Computed values

## ordered CdTe0.25Se0.75 (P-43m)
bond-order (force field) results
energy of mixing from CdTe and CdSe in the F-43m structure: 4.681 meV/atom

## Cd2TeSe (P-4m2)
LDA results
energy of mixing from CdTe and CdSe in the F-43m structure: 13.98 meV/atom

## ordered CdTe0.75Se0.25 (P-43m)
LDA results
energy of mixing from CdTe and CdSe in the F-43m structure: 10.19 meV/atom